DFT results

Calculations on GaAlNAs (P3m1) (+4.5% uniaxial strain along [1-100], other dimensions held) with PET-OMat-S (machine-learned potential) yield a ΔE vs. the undeformed cell of 12.17 meV per atom and a stress along the uniaxial loading direction (positive for tension) of 4.460 GPa.

Calculations on HfTaCSi (R3m) (under biaxial strain of -1.2% in the (0001) plane) with PET-MAD-S 1.6 (machine-learned potential) yield a ΔE vs. the undeformed cell of 2.209 meV per atom and a half-trace of the in-plane stress tensor (compression negative) of -2.007 GPa.

Calculations on PbTiO3 (R3m) ([0001] axis strained uniaxially by +2%) with MACE-MPA-0 (machine-learned potential) yield a ΔE vs. the undeformed cell of 2.569 meV per atom and a stress along the uniaxial loading direction (positive for tension) of 3.111 GPa.

With DFT (LDA), we obtain for Cd2VAsO7 (C2/m) (sheared by +1.8% between the [100] and [010] axes) a ΔE vs. the undeformed cell of 0.634 meV per atom and a shear stress τ of 0.865 GPa.

With DFT-PBE, we obtain for Sn2SSe (Pmm2) (under biaxial strain of +2% in the (001) plane) a ΔE vs. the undeformed cell of 5.533 meV per atom and a half-trace of the in-plane stress tensor (compression negative) of 1.686 GPa.

Calculations on Al2AsSb (P-4m2) (+2% uniaxial strain along [110]) with DFT-PBE yield a ΔE vs. the undeformed cell of 2.192 meV per atom and a stress along the uniaxial loading direction (positive for tension) of 1.329 GPa.

With PET-MAD-S 1.6 (machine-learned potential), we obtain for La3Ni4Si4 (Immm) (under biaxial strain of +1% in the (001) plane) a ΔE vs. the undeformed cell of 1.592 meV per atom and a half-trace of the in-plane stress tensor (compression negative) of 1.360 GPa.

With rigid-ion Morse (force field), we obtain for GeSi3O8 (P2/m) (under biaxial strain of +1% in the (001) plane) a ΔE vs. the undeformed cell of 3.135 meV per atom and a half-trace of the in-plane stress tensor (compression negative) of 5.782 GPa.

Calculations on LuSc5Ta2O14 (C2) (+3.6% biaxial strain in the (001) plane) with PET-MAD-S 1.6+D3(BJ) (machine-learned potential) yield a ΔE vs. the undeformed cell of 24.31 meV per atom and a half-trace of the in-plane stress tensor (compression negative) of 8.933 GPa.

Calculations on Ba3ZrTi2O9 (Amm2) (under biaxial strain of +3% in the (100) plane) with PET-MAD-S 1.6+D3(BJ) (machine-learned potential) yield a ΔE vs. the undeformed cell of 14.23 meV per atom and a half-trace of the in-plane stress tensor (compression negative) of 5.061 GPa.

Calculations on HfZrO4 (P-4m2) (under biaxial strain of -1% in the (001) plane) with PET-OMat-S (machine-learned potential) yield a ΔE vs. the undeformed cell of 4.011 meV per atom and a half-trace of the in-plane stress tensor (compression negative) of -5.685 GPa.

With PET-OMat-S (machine-learned potential), we obtain for Sr3HfZr2O9 (P4/mmm) (+2% uniaxial strain along [001]) a ΔE vs. the undeformed cell of 4.820 meV per atom and a stress along the uniaxial loading direction (positive for tension) of 5.210 GPa.

Calculations on Li2TaNbO6 (R-3) ([11-20] axis strained by +2%, remaining dimensions unchanged) with MACE-MPA-0 (machine-learned potential) yield a ΔE vs. the undeformed cell of 3.576 meV per atom and a stress along the uniaxial loading direction (positive for tension) of 5.134 GPa.

With DFT-PBEsol, we obtain for Mg2ZnO3 (P-3m1) (-1.5% uniaxial strain along [0001]) a ΔE vs. the undeformed cell of 2.058 meV per atom and a stress along the uniaxial loading direction (positive for tension) of -4.382 GPa.

With PET-OMAD-S+D3(BJ) (machine-learned potential), we obtain for t-Te (sheared by +4.5% between the [1-100] and [0001] axes) (remark: doubtful: it relaxed to a cell whose proportions differ from the given one's by over 8%) a ΔE vs. the undeformed cell of 5.025 meV per atom and a shear stress τ of 1.295 GPa.

Calculations on PtPdNi2Si4 (Pm) (under biaxial strain of +0.8% in the (010) plane) with DFT-PBEsol (remark: doubtful) yield a ΔE vs. the undeformed cell of 1.038 meV per atom.

Calculations on TiO2 (P3_121) ([1-100] axis strained uniaxially by -0.8%) with MACE-MPA-0 (machine-learned potential) yield a ΔE vs. the undeformed cell of 0.163 meV per atom and a stress along the uniaxial loading direction (positive for tension) of -0.333 GPa.

With PBE+D3(BJ), we obtain for Tl4Ga4S3Se5 (P3m1) (+1% biaxial strain in the (0001) plane) a ΔE vs. the undeformed cell of 1.055 meV per atom and a half-trace of the in-plane stress tensor (compression negative) of 0.692 GPa.

Calculations on Co10Pd5Ni (Pm) (-1% uniaxial strain along [001]) with SevenNet-0 (machine-learned potential) yield a ΔE vs. the undeformed cell of 0.811 meV per atom and a stress along the uniaxial loading direction (positive for tension) of -2.073 GPa.

With Stillinger-Weber (force field), we obtain for Si-XII ([0001] axis strained uniaxially by +0.5%) a ΔE vs. the undeformed cell of 0.083 meV per atom and a stress along the uniaxial loading direction (positive for tension) of 0.264 GPa.

Calculations on Ti2HfO5 (Cm) (under biaxial strain of +2.4% in the (001) plane) with DFT-PBE (remark: doubtful: it includes the strain energy of another functional's geometry) yield a ΔE vs. the undeformed cell of 0.869 meV per atom.

Calculations on SnGeC14 (P-4m2) (under biaxial strain of +0.5% in the (001) plane) with MACE-MPA-0 (machine-learned potential) yield a ΔE vs. the undeformed cell of 0.500 meV per atom and a half-trace of the in-plane stress tensor (compression negative) of 2.134 GPa.

Calculations on GeSi7 (P-43m) ([111] axis strained uniaxially by +1%) with DFT-PBE yield a ΔE vs. the undeformed cell of 1.057 meV per atom and a stress along the uniaxial loading direction (positive for tension) of 1.675 GPa.

With DFT-PBE, we obtain for a nanosheet of Sn2TeSSe2 (strained +1.5% along both in-plane axes) a ΔE vs. the undeformed cell of 3.986 meV per atom and a mean normal membrane stress (tension positive) of 1.029 N/m.